Computed values

With r2SCAN, we obtain for In₁₅Sn₄Bi in P4/mmm a n(In 5s) per atom summed over filled states of 1.4, a normalized first moment of the occupied In 5s projected density of states about E_F of -4.43 eV, a n(In 5p) per atom summed over filled states of 1.7, a normalized first moment of the occupied In 5p projected density of states about E_F of -3.77 eV, a n(Sn 5s) per atom summed over filled states of 1.6 and a normalized first moment of the occupied Sn 5s projected density of states about E_F of -6.50 eV.
With r2SCAN, we obtain for Pr₃Sn₅ in Cmcm a R(450 nm) of 55 %, a R(550 nm) of 55 %, a R(633 nm) of 56 % and a R(650 nm) of 56 %.
Calculations on Rb4Zn2SnGe in Amm2 with r2SCAN yield a V/N of 37.1 Å3/atom.
Calculations on CaNi₂H₆ in P6/mmm with r2SCAN yield a n(Ni 3d) per atom summed over filled states of 8.9, a normalized first moment of the occupied Ni 3d projected density of states about E_F of -2.06 eV, a n(H 1s) per atom summed over filled states of 1.3 and a normalized first moment of the occupied H 1s projected density of states about E_F of -5.52 eV.
With r2SCAN+rVV10, we obtain for C₁₄H₁₃NO₅ in P-1 an average Bader volume of C of 9.6 Å^3, an average Bader volume of H of 5.5 Å^3, an average Bader volume of O of 16.1 Å^3 and an average Bader volume of N of 7.0 Å^3.
Calculations on CaCu₂Ga in R-3m with r2SCAN yield a ΔE_f of -0.29 eV atom⁻¹.
With r2SCAN shifted to the HSE06 gap, we obtain for CsCu₂F₅ in P2₁/c a refractive index at 589 nm at 4° to the c axis of 1.51, a refractive index at 589 nm for light polarized along b of 1.60 and a n(589 nm) nearly ⊥ bc of 1.62.
With r2SCAN, we obtain for Y2Sn3Sb in I41/amd a V/N of 26.7 Å3/atom.